{"compound": "aqueous cleavage of the Si-H bond of Si-H at a corner of a ten-atom cage cut from silicon and capped with H, as on a (111) face (a cluster model of silicon) by F⁻ with NH4⁺", "system": "associative mechanism, 3 additional explicit waters, preformed etchant complex at 1 mol/L", "method": "ωB97M-V/SMD//B3LYP-D4", "remark": "this method missed its lab check; no saddle was found, so a constrained structure stands in for it; in ωB97M-V/SMD it lies below a neighboring minimum, so is no barrier from that side", "first transition-state free energy referenced to the reactants at infinite separation (silicon–fluorine bond formation, 25 °C) [kJ mol⁻¹]": 54.6}
{"compound": "reaction Ni(CH2CHCH2)Cp(g) + 3 CH3CH2OH(g) → Ni(s) + 8/3 CH3CHCH2(g) + 3 CH3CHO(g)", "method": "RPBE//rev-vdW-DF2", "remark": "this method missed its lab check, putting depositions too far uphill", "electronic energy of reaction [eV]": -0.21, "reaction free energy at 200 °C with each gas at 1 bar [eV]": -2.07, "reaction free energy at 300 °C with each gas at 1 bar [eV]": -2.40, "reaction free energy at 400 °C with each gas at 1 bar [eV]": -2.73}